Simulation summary

When PtPdAgGa [P4mm] is calculated with DFT-LDA, the density of states within about 0.4 eV of the Fermi energy is 0.258 states/eV per atom. We ran GAM on a neutral As-on-Mo antisite defect (site 1 of 2) in K2Mo3As3 [No. 187] (32-atom simulation cell) and found that its density of states within about 0.4 eV of the Fermi energy is 0.526 states/eV per atom. We ran BEEF-vdW on CrNi9Cu2 [P4/mmm] and found that its density of states within about 0.4 eV of the Fermi energy is 1.357 states/eV per atom, its spin polarization near the Fermi level is -18.18 % and its highest spin moment of any atom is 1.686 μB. When Ti6MoFe [No. 69] is calculated with r2SCAN meta-GGA, the density of states within about 0.4 eV of the Fermi energy is 1.296 states/eV per atom. When a neutral N vacancy (next to 2 Hf and 4 Ti) in ordered Hf0.25Ti0.75N [No. 139] (32-atom simulation cell) is calculated with GGA-PBEsol, the density of states within about 0.4 eV of the Fermi energy is 0.421 states/eV per atom. We ran HSE06 hybrid DFT on a 2D slab of Nb3ReSe8 (remark: doubtful: the cell isn't fully relaxed) and found that its density of states within about 0.4 eV of the Fermi energy is 0.079 states/eV per atom, its spin polarization near the Fermi level is -11.99 % and its highest spin moment of any atom is 0.668 μB. We ran SOGGA on a substitutional N impurity at the S site (6-fold site) in CsUCuS3 [No. 63] (1-in-18 replacement) and found that its density of states within about 0.4 eV of the Fermi energy is 0.932 states/eV per atom, its spin polarization near the Fermi level is 94.33 %, its total spin magnetic moment of the cell is 11 μB and its highest spin moment of any atom is 1.956 μB. When a substitutional Si impurity at the Al site (next to 6 Ni and 2 Ru) in RuNi2Al3 [No. 164] (1-in-18 replacement) is calculated with HSE06 hybrid DFT, the density of states within about 0.4 eV of the Fermi energy is 0.372 states/eV per atom. We ran r2SCAN meta-GGA on a substitutional C impurity at the O site in Ti3Cu3O [No. 227] (1-in-4 replacement) and found that its density of states within about 0.4 eV of the Fermi energy is 0.837 states/eV per atom. When B20 PtAl [No. 198] is calculated with MS0, the density of states within about 0.4 eV of the Fermi energy is 0.227 states/eV per atom. We ran GGA-PBEsol on a substitutional Cs impurity at the Ba site in Ba2WInO6 [No. 225] (1-in-8 replacement) and found that its density of states within about 0.4 eV of the Fermi energy is 0.529 states/eV per atom. We ran HISS on a neutral Ti-on-Hf antisite defect in HfTiN [No. 12] (36-atom simulation cell) and found that its density of states within about 0.4 eV of the Fermi energy is 0.454 states/eV per atom. We ran HSE06 hybrid DFT on a substitutional Cu impurity at the vanadium site in MgV2O4 [No. 141] (1-in-8 replacement) and found that its density of states within about 0.4 eV of the Fermi energy is 0.092 states/eV per atom, its total spin magnetic moment of the cell is 0.000 μB and its highest spin moment of any atom is 1.635 μB. When a neutral Ga vacancy in WNi6Ga [No. 123] (32-atom simulation cell) is calculated with HSE06 hybrid DFT, the density of states within about 0.4 eV of the Fermi energy is 0.400 states/eV per atom. When Zr3SSe3Te2 [No. 156] is calculated with DFT-LDA, the density of states within about 0.4 eV of the Fermi energy is 0.267 states/eV per atom. When a neutral Au-on-Al antisite defect (5-fold site) in BaAuAl6 [No. 123] (32-atom simulation cell) is calculated with HSE12s+SOC, the density of states within about 0.4 eV of the Fermi energy is 0.236 states/eV per atom. We ran r2SCAN meta-GGA on a neutral O vacancy (site 1 of 2) in LiRuO3 [C2/m] (30-atom cell) and found that its density of states within about 0.4 eV of the Fermi energy is 0.497 states/eV per atom. We ran HSE06 hybrid DFT on Ga substituting for Pt in Y4PtAl3 [Pmm2] (1 in 4) and found that its density of states within about 0.4 eV of the Fermi energy is 0.607 states/eV per atom. When Ga substituting for Pt in PdPtSn [P-62m] (1 in 9) is calculated with GGA-PBEsol, the density of states within about 0.4 eV of the Fermi energy is 0.287 states/eV per atom. When a neutral Ir vacancy in IrZnGa4 [No. 140] (24-atom simulation cell) is calculated with TM, the density of states within about 0.4 eV of the Fermi energy is 0.400 states/eV per atom. We ran optB88-vdW on a neutral Sr vacancy in SrAl [Cmcm] (32-atom cell) and found that its density of states within about 0.4 eV of the Fermi energy is 0.718 states/eV per atom. When Sc12FeAl3 [P4/mmm] is calculated with GGA-PBEsol, the density of states within about 0.4 eV of the Fermi energy is 1.305 states/eV per atom, the spin polarization near the Fermi level is -3.65 % and the highest spin moment of any atom is 2.327 μB. When a neutral S vacancy in Zr2S [No. 194] (24-atom simulation cell) is calculated with HSE12, the density of states within about 0.4 eV of the Fermi energy is 0.358 states/eV per atom. We ran GGA-PBEsol on a substitutional W impurity at the vanadium site in A15 V3Ge (1-in-24 replacement) and found that its density of states within about 0.4 eV of the Fermi energy is 1.224 states/eV per atom. When YRh3P [No. 107] is calculated with GGA-PBEsol (remark: doubtful: the average over energy may be far from the value at the Fermi level itself, and can even change the other way), the density of states within about 0.4 eV of the Fermi energy is 0.627 states/eV per atom. We ran MS1 on a neutral Fe vacancy in Ta6VFe [I4/mmm] (32-atom cell) and found that its density of states within about 0.4 eV of the Fermi energy is 1.056 states/eV per atom. We ran r2SCAN meta-GGA on Si substituting for C in La3Rh2C2N3 [I4/mmm] (1 in 10) and found that its density of states within about 0.4 eV of the Fermi energy is 0.266 states/eV per atom. We ran r2SCAN meta-GGA on a substitutional W impurity at the Ni site (site 1 of 2) in BaNi4O8 [No. 166] (W doping level: 25%) (remark: doubtful: the average over energy may be far from the value at the Fermi level itself, and can even change the other way) and found that its density of states within about 0.4 eV of the Fermi energy is 0.234 states/eV per atom and its spin polarization near the Fermi level is 97.43 %. We ran SOGGA on ScV3Ir12 [Im-3m] and found that its density of states within about 0.4 eV of the Fermi energy is 0.622 states/eV per atom and its mixing enthalpy with respect to Pm-3m VIr3 and Pm-3m ScIr3 is -20.51 meV atom⁻¹. We ran rev-vdW-DF2 on V substituting for Nb (next to 6 Mo, 6 Nb and 2 W) in Nb5W2Mo5 [C2/m] (1 in 15) and found that its density of states within about 0.4 eV of the Fermi energy is 0.620 states/eV per atom. We ran DFT-LDA on BeCu3S4 [P-43m] and found that its density of states within about 0.4 eV of the Fermi energy is 0.598 states/eV per atom. When a substitutional Al impurity at the Ge site (6-fold site) in V10Ge7 [No. 162] (Al doping level: 14.3%) is calculated with HSE06 hybrid DFT, the density of states within about 0.4 eV of the Fermi energy is 0.470 states/eV per atom.